Calculated properties

Task: estimate the DFT (PBE) result for tetragonal lead hafnate (I4/m, #87) (+3% equibiaxial strain in (001)).
Answer: mean electron effective mass 0.42 m_e